(110) chalcopyrite InGaSb₂ surface, 13.4 Å thin film / DFT (r2SCAN) / CBM depth below vacuum 3.9 eV